DFT results

Calculations on Zr2Ga (space group I4/mcm) (on the r2SCAN structure) with RPA yield an atomization energy per atom of 5.38 eV atom⁻¹. With r2SCAN+rVV10, we obtain for GaBr3 (gallium tribromide) (space group P2_1/c, #14) an atomization energy per atom of 2.78 eV atom⁻¹. As measured, GaBr3 (phase not stated) has a cohesive energy of 2.64 eV per atom (heats of formation). Calculations on BaCu2GeS4 (space group P3_121, #152) with r2SCAN+rVV10 yield an atomization energy per atom of 4.33 eV atom⁻¹. Calculations on TlSe-type thallium monosulfide with DFT-r2SCAN yield an atomization energy per atom of 2.84 eV atom⁻¹. Calculations on LaCuOS (space group P4/nmm) with r2SCAN+rVV10 yield an atomization energy per atom of 5.87 eV atom⁻¹. With DFT-r2SCAN, we obtain for CrF3 (chromium(III) fluoride) (space group R-3c, #167) an atomization energy per atom of 4.64 eV atom⁻¹. In the lab, CrF3 (R-3c) shows a cohesive energy of 4.35 eV per atom (heats of formation). With DFT-r2SCAN, we obtain for AgAsSe2 (space group R-3m, #166) an atomization energy per atom of 2.78 eV atom⁻¹. With DFT-r2SCAN, we obtain for intermetallic Ni3Sn4 (space group C2/m, #12) an atomization energy per atom of 4.03 eV atom⁻¹. Calculations on rock-salt tantalum carbide with DFT-r2SCAN yield an atomization energy per atom of 8.47 eV atom⁻¹. Experiment gives it a cohesive energy of 8.46 eV per atom (NaCl type). Calculations on intermetallic Pd2MnSn (space group Fm-3m, #225) with r2SCAN+rVV10 yield an atomization energy per atom of 4.50 eV atom⁻¹. Calculations on A15 Mo3Al (space group Pm-3n) with DFT-r2SCAN yield an atomization energy per atom of 5.37 eV atom⁻¹. Calculations on A15 Cr3Ir with DFT-r2SCAN yield an atomization energy per atom of 4.42 eV atom⁻¹. Calculations on HfGeO4 (hafnium germanate) (space group I4_1/a, #88) with DFT-r2SCAN yield an atomization energy per atom of 6.42 eV atom⁻¹. Calculations on SnP2S6 (space group R3) with r2SCAN+rVV10 yield an atomization energy per atom of 3.60 eV atom⁻¹. With diffusion Monte Carlo, we obtain for antifluorite Li2S (space group Fm-3m) (on the r2SCAN structure) an atomization energy per atom of 3.58 eV atom⁻¹. Measurements on Li2S (Fm-3m) find a cohesive energy of 250.8 kcal/mol (antifluorite). With DFT-r2SCAN, we obtain for rock-salt tin telluride an atomization energy per atom of 3.03 eV atom⁻¹. Experiment gives it a cohesive energy of 568 kJ/mol (heats of formation).